Simulation summary

According to r²SCAN+U+rVV10, K3V2Cl9 (P6_3/mmc) has a total magnetic moment per atom of 0.29 μ_B/atom.